When interstitial Li in amorphous Ru50Zr50 (relaxed from the largest voids, mean over sites) is calculated with DFT (r2SCAN) (remark: a learned potential made the glass), the Bader charge of Li (at rest) is 0.82 e, the Bader volume of Li (at rest) is 3.1 Å³, the magnetic moment of Li (at rest) is 0 μB and the distance from Li to its nearest atom (at rest) is 2.50 Å.